First-principles data

Compound & Symmetry & System & Functional & Remark & Result \\
\hline
FeSO$_{4}$F & No. 15 & nickel substitutional on iron, 1 of 4 replaced & PBEsol & not the ground state; doubtful: two programs disagree under PBEsol & net spin moment of the cell 16 μB \\
La$_{2}$Co$_{3}$RuGe$_{4}$ & No. 21 & rhodium substitutional on cobalt (site 2 of 3), 1 of 9 replaced & PBEsol & doubtful & net spin moment of the cell 2.407 μB \\
InPO4 & I41/amd & Sn substituting for In, 1 in 6 & r2SCAN & doubtful: the moment doesn't fit the electron count, so bands are partly filled on this k-mesh & net spin moment of the cell 0.778 μB; largest spin moment on one atom 0.273 μB \\
Hf$_{2}$ZrSnSe$_{8}$ & No. 156 & bismuth substitutional on tin, 1 of 4 replaced & r2SCAN+D3(BJ) & doubtful: the moment doesn't fit the electron count, so bands are partly filled on this k-mesh & net spin moment of the cell 0.556 μB; largest spin moment on one atom 0.058 μB \\
Mg$_{3}$Cd$_{2}$Zn$_{3}$O$_{8}$ & No. 6 & neutral vacancy on the cadmium sublattice (site 2 of 2), calculated in a cell of 32 atoms & LDA & - & net spin moment of the cell 2 μB; largest spin moment on one atom 0.340 μB \\
Ba$_{5}$Bi$_{2}$O$_{2}$ & No. 123 & neutral vacancy on the oxygen sublattice, calculated in a cell of 36 atoms & EV93 & doubtful: the moment doesn't fit the electron count, so bands are partly filled on this k-mesh & net spin moment of the cell 1.704 μB; largest spin moment on one atom 0.041 μB \\
K2Li2ZrTe4 & C222 & V substituting for Zr, 1 in 4 & LDA & - & net spin moment of the cell 1 μB; largest spin moment on one atom 1.110 μB \\
AcFePb$_{2}$O$_{6}$ & No. 146 & gallium substitutional on lead (site 2 of 2), 1 of 6 replaced & PBEsol & doubtful: the moment doesn't fit the electron count, so bands are partly filled on this k-mesh & net spin moment of the cell 14.12 μB; largest spin moment on one atom 3.797 μB \\
Cs$_{2}$TeCl$_{4}$I$_{2}$ & No. 87 & neutral antisite tellurium on the iodine sublattice, calculated in a cell of 36 atoms & LDA & - & net spin moment of the cell 1.001 μB; largest spin moment on one atom 0.406 μB \\
tetragonal SrTiO$_{3}$ & No. 140 & barium substitutional on titanium, 1 of 8 replaced & PBEsol & - & net spin moment of the cell 2 μB; largest spin moment on one atom 0.275 μB \\
CaZrTi$_{2}$O$_{7}$ & No. 5 & phosphorus substitutional on oxygen (site 3 of 4), 1 of 21 replaced & LDA & - & net spin moment of the cell 1 μB; largest spin moment on one atom 0.838 μB \\
Mn$_{2}$Cr$_{3}$GaS$_{8}$ & No. 166 & neutral antisite chromium on the manganese sublattice, calculated in a cell of 28 atoms & PBEsol & - & net spin moment of the cell 1 μB; largest spin moment on one atom 3.860 μB \\
cubic Mg$_{2}$Ge & - & gold substitutional on magnesium, 1 of 16 replaced & PBEsol & doubtful: the moment doesn't fit the electron count, so bands are partly filled on this k-mesh & net spin moment of the cell 0.757 μB; largest spin moment on one atom 0.062 μB \\
stannite Cu$_{2}$ZnSnS$_{4}$ & - & manganese substitutional on copper, 12.5% Mn-doped & WC & doubtful: the moment doesn't fit the electron count, so bands are partly filled on this k-mesh & net spin moment of the cell 4.488 μB; largest spin moment on one atom 4.178 μB \\
Bi$_{2}$Si$_{3}$O$_{9}$ & No. 176 & chromium substitutional on bismuth, 1 of 4 replaced & PBEsol+SOC & - & net spin moment of the cell 2.998 μB; largest spin moment on one atom 2.758 μB; largest orbital moment on one atom, in size 0.058 μB \\
K$_{4}$Ag$_{2}$SbBi & No. 38 & neutral vacancy on the antimony sublattice, calculated in a cell of 32 atoms & PBEsol & doubtful & net spin moment of the cell 0.487 μB; largest spin moment on one atom 0.015 μB \\